DFT-r2SCAN predicts that an O atom (bonded to 1 In, 1 Ga and 1 Zn; 2.05 Å from the defect) at interstitial H (charge +1; as a hydroxyl; nearest metals Ga at 2.4 Å, In at 2.7 Å, Ga at 2.8 Å, Zn at 2.9 Å and In at 3.5 Å) in InGaZnO$_4$ (amorphous, low density, 5.53 g/cm³) (remark: such values missed their lab check; a learned potential made the glass; the sign means little, as η is near 1) has a ¹⁷O NMR quadrupolar coupling parameter C_Q of -4.00 MHz and an EFG asymmetry parameter η of 0.99.
PBEsol on r2SCAN+rVV10 geometries predicts that a free-standing (100) slab of monoclinic (P21/c) Hf$_{0.5}$Zr$_{0.5}$O$_2$ with 6 cation layers (plane-by-plane Hf/Zr ordering, uncovered surfaces) (remark: not checked against measurements) has an E$_{surf}$ (mean of both faces) of 1.70 J/m^2, an E$_{rel}$ (reference: bulk monoclinic P21/c) of 484.4 meV per cation and an abs. face-to-face vacuum-level offset of 0.00 eV.
LAK on r2SCAN geometries gives an O atom (of a hydroxyl; neighbours In at 2.20 Å (which has 5 O), In at 2.22 Å (6 O), In at 2.25 Å (5 O); H at 0.971 Å; 0.97 Å from the defect) at interstitial H (charge -1; as a hydroxyl; nearest metals In at 2.4 Å, In at 2.5 Å, In at 2.5 Å, In at 2.6 Å and In at 3.1 Å) in a-In–Ga–Zn–O with cation ratio In:Ga:Zn = 10:1:1 (remark: such values missed their lab check; a learned potential made the glass; it may ionize in a larger cell; metals trap two of the electrons, and in HSE06 such forms are almost never as stable as charge +1; includes a lasting rearrangement of the glass) a ¹⁷O NMR quadrupolar coupling parameter C_Q of -5.22 MHz and an EFG asymmetry parameter η of 0.29.
HSE06-D3//r2SCAN+rVV10 gives AlMe3 adsorbed on Si(111), with one OH on each top Si atom (coverage 0.87 per nm², intact) (remark: not checked against measurements; an idealized termination) an adsorption energy relative to half a TMA dimer in the gas phase of -0.62 eV.